Simulation summary

(Y, Cl) co-doped anatase TiO₂ (1 Y_Ti + 1 Cl_O in 8 f.u.), stress-free P1 cell, most stable atomic arrangement found, axes from the ideal anatase lattice (a ≤ b), evaluated for a single domain at 0 K with strain clamped by DFT-PBEsol (remark: the same calculation in r2SCAN+rVV10 missed its lab check; functionals give different space groups; seems to include a switch that may be irreversible; the cell is polar, so this may be a frozen ferroelectric's response) → permittivity between fields of ±1 MV/cm (along b) 96.9, polarization induced by 1 MV/cm (along b, in the stiffer sense) 5.00 μC/cm², energy density stored at 1 MV/cm (along b, in the stiffer sense) 2.13 J/cm³, polarization induced by 1 MV/cm (along b, in the softer sense) 11.99 μC/cm², energy density stored at 1 MV/cm (along b, in the softer sense) 2.12 J/cm³
a (110) superlattice of rock-salt MgO and BeO, 1 and 1 cation planes in turn, stress-free, space group P21, pseudocubic axes a ≤ b, single domain at 0 K and fixed strain by DFT-PBEsol (remark: not checked against measurements; the rock-salt cell is probably only metastable; r2SCAN+rVV10 misses the rise in permittivity seen in real (Be,Mg)O films) → permittivity between fields of ±1 MV/cm (normal to the layers) 8.09, polarization induced by 1 MV/cm (normal to the layers) 0.63 μC/cm², energy density stored at 1 MV/cm (normal to the layers) 0.31 J/cm³
rutile TiO₂ with 1 Mg_Ti and 1 V_O per 8-f.u. cell, minimum-energy arrangement among those tried, cell and ions relaxed to zero stress, Cm, a ≤ b along the undistorted rutile axes, single-domain state, fixed cell, 0 K by r2SCAN+rVV10 with PBEsol's Born charges and ε∞ (remark: this method missed its lab check; undoped rutile TiO2 comes out much too soft) → permittivity between fields of ±1 MV/cm (along c) 93.3, polarization induced by 1 MV/cm (along c, in the stiffer sense) 7.92 μC/cm², energy density stored at 1 MV/cm (along c, in the stiffer sense) 3.80 J/cm³, polarization induced by 1 MV/cm (along c, in the softer sense) 8.43 μC/cm², energy density stored at 1 MV/cm (along c, in the softer sense) 4.12 J/cm³
coherent, periodic (111) multilayer of perovskite-phase SrTiO₃ and SrZrO₃, P21/c symmetry, 1/1 cation layers per period, zero-stress geometry, a ≤ b ≤ c in pseudocubic notation, single-domain state at constant strain and 0 K by DFT (LDA) (remark: the same calculation in r2SCAN+rVV10 missed its lab check; omits the quantum motion that keeps real SrTiO3 non-polar) → permittivity between fields of ±1 MV/cm (normal to the layers) 56.8, polarization induced by 1 MV/cm (normal to the layers) 4.94 μC/cm², energy density stored at 1 MV/cm (normal to the layers) 2.45 J/cm³
perovskite SrTiO3 with 1 In for Ti and 1 Nb for Ti in 4 formula units, lowest arrangement found, stress-free, space group P1, pseudocubic axes a ≤ b ≤ c, single domain at 0 K and fixed strain by DFT (LDA) (remark: the same calculation in r2SCAN+rVV10 missed its lab check; functionals disagree on how polar it is; the cell is polar, so this may be a frozen ferroelectric's response; omits the quantum motion that keeps real SrTiO3 non-polar) → permittivity between fields of ±1 MV/cm (along c) 114, polarization induced by 1 MV/cm (along c, in the stiffer sense) 8.02 μC/cm², energy density stored at 1 MV/cm (along c, in the stiffer sense) 3.43 J/cm³, polarization induced by 1 MV/cm (along c, in the softer sense) 12.07 μC/cm², energy density stored at 1 MV/cm (along c, in the softer sense) 4.43 J/cm³
rutile TiO₂ with 1 Ti replaced by Si in a supercell of 8 formula units, (001)-oriented single-domain C2/m film, biaxial misfit strain u_m = -2%, parent rutile axes ordered a ≤ b, 0 K, fixed-strain boundary conditions by DFT (LDA) (remark: the same calculation in r2SCAN+rVV10 missed its lab check; undoped rutile TiO2 comes out much too soft) → permittivity between fields of ±1 MV/cm (normal to the film) 101, polarization induced by 1 MV/cm (normal to the film) 8.85 μC/cm², energy density stored at 1 MV/cm (normal to the film) 4.36 J/cm³
rutile TiO₂ with 1 Pb_Ti and 1 V_O per 12-f.u. cell, lowest arrangement found, stress-free, space group Pm, the ideal rutile cell's axes a ≤ b, single domain at 0 K and fixed strain by DFT (LDA) (remark: the same calculation in r2SCAN+rVV10 missed its lab check; the rutile cell is partly reconstructed; the rutile cell can't hold a distortion that may lower it; the cell is polar, so this may be a frozen ferroelectric's response; undoped rutile TiO2 comes out much too soft) → permittivity between fields of ±1 MV/cm (along c) 183, polarization induced by 1 MV/cm (along c, in the stiffer sense) 15.12 μC/cm², energy density stored at 1 MV/cm (along c, in the stiffer sense) 6.72 J/cm³, polarization induced by 1 MV/cm (along c, in the softer sense) 17.10 μC/cm², energy density stored at 1 MV/cm (along c, in the softer sense) 6.27 J/cm³
rutile TiO₂ with 2 La_Ti and 1 V_O per 8-f.u. cell, +2% biaxially strained (001) film, most favorable arrangement found, P1 structure, a ≤ b in the ideal rutile setting, single-domain fixed-strain response at 0 K by DFT (LDA) (remark: the same calculation in r2SCAN+rVV10 missed its lab check; the rutile cell is partly reconstructed; undoped rutile TiO2 comes out much too soft) → permittivity between fields of ±1 MV/cm (normal to the film) 30.5, polarization induced by 1 MV/cm (normal to the film, in the stiffer sense) 2.58 μC/cm², energy density stored at 1 MV/cm (normal to the film, in the stiffer sense) 1.28 J/cm³
anatase TiO2 with 2 Ga for Ti and 1 O vacancy in 12 formula units, lowest arrangement found, stress-free, space group C2/m, the ideal anatase cell's axes a ≤ b, single domain at 0 K and fixed strain by DFT (LDA) (remark: the same calculation in r2SCAN+rVV10 missed its lab check) → permittivity between fields of ±1 MV/cm (along b) 35.5, polarization induced by 1 MV/cm (along b) 3.05 μC/cm², energy density stored at 1 MV/cm (along b) 1.52 J/cm³
(La, Al) co-substituted perovskite CaTiO₃ (1 La on Ca sites and 1 Al on Ti sites per 8 formula units), single SQS cell clamped at its stress-free shape and volume, P1 space group, pseudocubic setting with a ≤ b ≤ c, one domain, T = 0 K by r2SCAN+rVV10 with PBEsol's Born charges and ε∞ (remark: this method missed its lab check; the cell is polar, so this may be a frozen ferroelectric's response; r2SCAN+rVV10 overestimates undoped CaTiO3's permittivity) → permittivity between fields of ±1 MV/cm (along b) 137, polarization induced by 1 MV/cm (along b, in the stiffer sense) 11.40 μC/cm², energy density stored at 1 MV/cm (along b, in the stiffer sense) 4.42 J/cm³, polarization induced by 1 MV/cm (along b, in the softer sense) 12.73 μC/cm², energy density stored at 1 MV/cm (along b, in the softer sense) 4.84 J/cm³
rutile TiO₂/GeO₂ (001) superlattice, 1 and 3 cation planes in turn, stress-free, space group Cmmm, the ideal rutile cell's axes a ≤ b, single domain at 0 K and fixed strain by DFT (LDA) (remark: the same calculation in r2SCAN+rVV10 missed its lab check; undoped rutile TiO2 comes out much too soft) → permittivity between fields of ±1 MV/cm (normal to the layers) 18.4, polarization induced by 1 MV/cm (normal to the layers) 1.54 μC/cm², energy density stored at 1 MV/cm (normal to the layers) 0.77 J/cm³
perovskite-structured PbTiO₃, (001) film coherently strained by -3% in plane, P4mm, pseudocubic frame with a ≤ b, monodomain at 0 K and fixed strain by r2SCAN+rVV10 with PBEsol's Born charges and ε∞ (remark: this method missed its lab check; functionals give different forms of the perovskite cell; the cell is polar, so this may be a frozen ferroelectric's response) → permittivity between fields of ±1 MV/cm (normal to the film) 22.5, polarization induced by 1 MV/cm (normal to the film, in the stiffer sense) 1.88 μC/cm², energy density stored at 1 MV/cm (normal to the film, in the stiffer sense) 0.96 J/cm³
Sn-alloyed SrTiO₃ perovskite with 2 Sn on the Ti sublattice per 8 formula units, one quasi-random cell, stress-free, space group Cmc21, pseudocubic axes a ≤ b ≤ c, single domain at 0 K and fixed strain by r2SCAN+rVV10 with PBEsol's Born charges and ε∞ (remark: this method missed its lab check; the cell is polar, so this may be a frozen ferroelectric's response; its symmetry isn't settled; omits the quantum motion that keeps real SrTiO3 non-polar) → permittivity between fields of ±1 MV/cm (along c) 128, polarization induced by 1 MV/cm (along c) 11.26 μC/cm², energy density stored at 1 MV/cm (along c) 3.40 J/cm³
coherent, periodic (111) multilayer of perovskite-phase SrTiO₃ and SrHfO₃, P-1 symmetry, 3/1 cation layers per period, zero-stress geometry, a ≤ b ≤ c in pseudocubic notation, single-domain state at constant strain and 0 K by DFT-PBEsol (remark: the same calculation in r2SCAN+rVV10 missed its lab check; omits the quantum motion that keeps real SrTiO3 non-polar) → permittivity between fields of ±1 MV/cm (normal to the layers) 129, polarization induced by 1 MV/cm (normal to the layers) 11.37 μC/cm², energy density stored at 1 MV/cm (normal to the layers) 5.48 J/cm³
rutile TiO2 with 2 Al for Ti and 2 Cl for O in 8 formula units, lowest arrangement found, stress-free, space group Cm, the ideal rutile cell's axes a ≤ b, single domain at 0 K and fixed strain by DFT-PBEsol (remark: the same calculation in r2SCAN+rVV10 missed its lab check; the cell is polar, so this may be a frozen ferroelectric's response; undoped rutile TiO2 comes out much too soft) → permittivity between fields of ±1 MV/cm (along c) 44.7, polarization induced by 1 MV/cm (along c, in the stiffer sense) 3.85 μC/cm², energy density stored at 1 MV/cm (along c, in the stiffer sense) 1.91 J/cm³, polarization induced by 1 MV/cm (along c, in the softer sense) 3.89 μC/cm², energy density stored at 1 MV/cm (along c, in the softer sense) 1.94 J/cm³
rutile-phase TiO₂ containing 1 Mg in place of Ti and 2 F in place of O per 16 formula units, lowest arrangement found, stress-free, space group C2/m, the ideal rutile cell's axes a ≤ b, single domain at 0 K and fixed strain by DFT (LDA) (remark: the same calculation in r2SCAN+rVV10 missed its lab check; functionals disagree on whether it's polar; the soft mode is very sensitive to the pseudopotentials; undoped rutile TiO2 comes out much too soft) → permittivity between fields of ±1 MV/cm (along b) 122, polarization induced by 1 MV/cm (along b) 10.72 μC/cm², energy density stored at 1 MV/cm (along b) 5.03 J/cm³
Si-substituted anatase TiO₂ (3 Si on Ti sites per 8 formula units), single SQS, zero stress, space group P2, ideal anatase axes with a ≤ b, single domain at 0 K and constant strain by r2SCAN+rVV10 with PBEsol's Born charges and ε∞ (remark: this method missed its lab check) → permittivity between fields of ±1 MV/cm (along b) 26.6, polarization induced by 1 MV/cm (along b) 2.26 μC/cm², energy density stored at 1 MV/cm (along b) 1.13 J/cm³
rutile TiO2, (110) film clamped to the lattice of RhO2, space group Cmm2, the ideal rutile cell's axes a ≤ b, single domain at 0 K and fixed strain by DFT (LDA) (remark: the same calculation in r2SCAN+rVV10 missed its lab check; the cell is polar, so this may be a frozen ferroelectric's response; undoped rutile TiO2 comes out much too soft) → permittivity between fields of ±1 MV/cm (normal to the film) 222, polarization induced by 1 MV/cm (normal to the film) 19.58 μC/cm², energy density stored at 1 MV/cm (normal to the film) 9.97 J/cm³
rutile TiO₂/HfO₂ (110) superlattice, 2/1 periodicity in cation planes, lattice fixed at its zero-stress parameters, space group P-1, directions as in ideal rutile with a ≤ b, single domain at T = 0 K by DFT (LDA) (remark: the same calculation in r2SCAN+rVV10 missed its lab check; the rutile cell can't hold a distortion that may lower it; undoped rutile TiO2 comes out much too soft) → permittivity between fields of ±1 MV/cm (normal to the layers) 65.6, polarization induced by 1 MV/cm (normal to the layers) 5.72 μC/cm², energy density stored at 1 MV/cm (normal to the layers) 2.84 J/cm³
Ruddlesden-Popper Sr3Ti2O7, (001) film clamped to the lattice of SrMoO3, space group Fmm2, the ideal Ruddlesden-Popper cell's axes a ≤ b, single domain at 0 K and fixed strain by r2SCAN+rVV10 with PBEsol's Born charges and ε∞ (remark: this method missed its lab check; functionals give different space groups; the cell is polar, so this may be a frozen ferroelectric's response) → permittivity between fields of ±1 MV/cm (normal to the film) 24.0, polarization induced by 1 MV/cm (normal to the film) 2.04 μC/cm², energy density stored at 1 MV/cm (normal to the film) 1.02 J/cm³
perovskite-structured BaSnO₃, (001) film coherently strained by -3% in plane, I4/mcm, pseudocubic frame with a ≤ b, monodomain at 0 K and fixed strain by DFT-PBEsol (remark: not checked against measurements) → permittivity between fields of ±1 MV/cm (normal to the film) 23.5, polarization induced by 1 MV/cm (normal to the film) 1.99 μC/cm², energy density stored at 1 MV/cm (normal to the film) 0.98 J/cm³
rutile TiO₂ with 5 Ti replaced by Ge in a supercell of 8 formula units, one quasi-random cell, stress-free, space group Immm, the ideal rutile cell's axes a ≤ b, single domain at 0 K and fixed strain by r2SCAN+rVV10 with PBEsol's Born charges and ε∞ (remark: this method missed its lab check; undoped rutile TiO2 comes out much too soft) → permittivity between fields of ±1 MV/cm (along b) 37.4, polarization induced by 1 MV/cm (along b) 3.22 μC/cm², energy density stored at 1 MV/cm (along b) 1.61 J/cm³
perovskite SrTiO3 with 1 Hf for Ti in 4 formula units, (001) film clamped to the lattice of SrMoO3, space group P1, pseudocubic axes a ≤ b, single domain at 0 K and fixed strain by DFT (LDA) (remark: the same calculation in r2SCAN+rVV10 missed its lab check; for one orientation of the dopants; seems to include a switch that may be irreversible; the cell is polar, so this may be a frozen ferroelectric's response; omits the quantum motion that keeps real SrTiO3 non-polar) → permittivity between fields of ±1 MV/cm (normal to the film) 189, polarization induced by 1 MV/cm (normal to the film, in the stiffer sense) 4.68 μC/cm², energy density stored at 1 MV/cm (normal to the film, in the stiffer sense) 2.24 J/cm³
Ca-alloyed BaTiO₃ perovskite with 5 Ca on the Ba sublattice per 8 formula units, one quasi-random cell, stress-free, space group Pmm2, pseudocubic axes a ≤ b ≤ c, single domain at 0 K and fixed strain by r2SCAN+rVV10 with PBEsol's Born charges and ε∞ (remark: this method missed its lab check; the perovskite cell's tilts and polarity may come from its cation order; the cell is polar, so this may be a frozen ferroelectric's response) → permittivity between fields of ±1 MV/cm (along a) 127, polarization induced by 1 MV/cm (along a) 11.16 μC/cm², energy density stored at 1 MV/cm (along a) 5.03 J/cm³